Q: What does DFT-r2SCAN give for LiBi2VO6 (R3)?
A: The density is 7.64 g/cm³ and the cohesive energy is 4.67 eV/atom.

Task: estimate the vdW-DF-cx result for Li4PdPt3H4 (P4/mmm).
Answer: density 10.33 g/cm³, energy above competing phases 30 meV/atom and states at Fermi level 0.21 per eV per atom

Q: What does DFT-r2SCAN give for tetragonal Rb2LiH2(BH4) (P-4m2, tetragonal)?
A: The density is 2.20 g/cm³, the energy above competing phases is 68 meV/atom and the cohesive energy is 2.68 eV/atom.

Q: What does DFT-r2SCAN give for Tl2BaS2 (P-3m1)?
A: The density is 6.15 g/cm³, the energy above competing phases is 9 meV/atom and the cohesive energy is 3.65 eV/atom.

In experiments on RhBe (Pm-3m), the density is 9.036 g/cm³ (X-ray density).
Task: estimate the DFT-r2SCAN result for RhBe (Pm-3m).
Answer: density 8.80 g/cm³, energy above competing phases -70 meV/atom, cohesive energy 5.25 eV/atom and states at Fermi level 0.62 per eV per atom

Task: estimate the DFT-r2SCAN result for monoclinic LiP2 (C2/m, monoclinic).
Answer: density 2.08 g/cm³, energy above competing phases 76 meV/atom and cohesive energy 3.18 eV/atom

Q: What does DFT-r2SCAN give for tetragonal Ca3Be4Si4 (I4/mmm, tetragonal)?
A: The density is 2.42 g/cm³, the energy above competing phases is 85 meV/atom, the cohesive energy is 3.95 eV/atom and the states at Fermi level is 0.08 per eV per atom.

Q: What does DFT-r2SCAN give for orthorhombic NaCaSbO4 (Pmc2_1, orthorhombic)?
A: The density is 4.65 g/cm³, the energy above competing phases is 10 meV/atom and the cohesive energy is 4.68 eV/atom.

Q: What does DFT (LDA) give for rhombohedral scandium monoboride (R-3m, rhombohedral)?
A: The density is 3.55 g/cm³ and the states at Fermi level is 0.79 per eV per atom.

Task: estimate the DFT-r2SCAN result for Li2Sn2Ge (P4/mbm).
Answer: density 5.15 g/cm³, energy above competing phases 199 meV/atom, cohesive energy 2.77 eV/atom and states at Fermi level 0.30 per eV per atom

Task: estimate the DFT-r2SCAN result for cubic Zr3AsSe3 (Pm-3m, cubic).
Answer: density 6.14 g/cm³, energy above competing phases 111 meV/atom, cohesive energy 5.34 eV/atom and states at Fermi level 0.48 per eV per atom

Q: What does r²SCAN+rVV10 give for Ba2HfTe2Se2 (I4/mmm)?
A: The density is 6.17 g/cm³, the energy above competing phases is -17 meV/atom and the cohesive energy is 4.97 eV/atom.

Q: What does r²SCAN+rVV10 give for tetragonal AgZn2InTe4 (I-42m, tetragonal)?
A: The density is 5.85 g/cm³, the energy above competing phases is 10 meV/atom and the cohesive energy is 2.82 eV/atom.

Task: estimate the DFT-r2SCAN result for ThHf3O8 (P-42m).
Answer: density 10.21 g/cm³, energy above competing phases 100 meV/atom and cohesive energy 7.78 eV/atom

Task: estimate the DFT-r2SCAN result for rhombohedral Cs2RbAg3Sb2 (R-3m, rhombohedral).
Answer: density 5.15 g/cm³, energy above competing phases 30 meV/atom and cohesive energy 2.38 eV/atom

Q: What does DFT-r2SCAN give for Na2ZnH4 (Fd-3m)?
A: The density is 2.28 g/cm³.

Task: estimate the DFT-PBE result for tetragonal CeMo2P2 (I4/mmm, tetragonal).
Answer: density 7.30 g/cm³, energy above competing phases 178 meV/atom, cohesive energy 5.50 eV/atom and states at Fermi level 1.56 per eV per atom

Task: estimate the DFT-r2SCAN result for tetragonal calcium thiocyanate (P-4m2, tetragonal).
Answer: density 2.01 g/cm³, energy above competing phases 280 meV/atom and cohesive energy 5.11 eV/atom

Q: What does DFT-r2SCAN give for orthorhombic W2CoB2 (Immm, orthorhombic)?
A: The density is 14.65 g/cm³, the energy above competing phases is -17 meV/atom, the cohesive energy is 7.03 eV/atom and the states at Fermi level is 0.47 per eV per atom.

Task: estimate the DFT-r2SCAN result for tetragonal PtCd3 (P4/mmm, tetragonal).
Answer: density 11.94 g/cm³, energy above competing phases 76 meV/atom, cohesive energy 2.45 eV/atom and states at Fermi level 0.29 per eV per atom

Q: What does DFT-r2SCAN give for Ag4AlO2 (R-3m)?
A: The density is 8.51 g/cm³, the energy above competing phases is 17 meV/atom, the cohesive energy is 4.19 eV/atom and the states at Fermi level is 0.13 per eV per atom.

As measured, ZnTe (F-43m) has a density of 5.68 g/cm³ (sphalerite) and a cohesive energy of 2.31 eV per atom (Born-Haber cycle).
Task: estimate the r²SCAN+rVV10 result for zinc-blende ZnTe.
Answer: density 5.70 g/cm³, energy above competing phases -363 meV/atom and cohesive energy 2.63 eV/atom

Q: What does r²SCAN+rVV10 give for tetragonal Ga2TeSe4 (I4/m, tetragonal)?
A: The density is 5.36 g/cm³, the energy above competing phases is -9 meV/atom and the cohesive energy is 3.28 eV/atom.

Q: What does DFT-PBEsol give for tetragonal La2YTh (P4/mmm, tetragonal)?
A: The density is 7.72 g/cm³ and the states at Fermi level is 1.61 per eV per atom.